Computed values

1. WB4 (tungsten tetraboride) (P6_3/mmc, no. 194), B_{i}^0, 40-atom supercell: DFT-PBEsol electronic DOS in a window of about ±0.4 eV centered on the Fermi energy 0.142 states/eV per atom
2. LiAgAl2Se4 (I-4, no. 82), Zn_{Ag}, site fraction 1/4: DFT (r2SCAN) lattice constant a 5.958 Å, unit-cell edge length c 10.80 Å, mean distance between the dopant and its 4 nearest neighbours 2.565 Å, relative change in volume per atom 0.257 %
3. MnIn2SnO6 (R-3, no. 148): BEEF-vdW (remark: not the ground state) electronic DOS in a window of about ±0.4 eV centered on the Fermi energy 0.155 states/eV per atom, DOS spin polarization near E_F 95.82 %, largest single-site spin moment (m_max) 4.481 μ_B
4. K2NaIrH6 (Fm-3m, no. 225), (110)-oriented surface, 8.5 Å thick: DFT-PBEsol γ_surf 0.5 J/m²